We ran HSE on PdSBr2 in P-1 and found that its calculated E_gap is 2.14 eV. When CrTlS2 in R3m is calculated with r²SCAN, the calculated E_gap is 0.20 eV.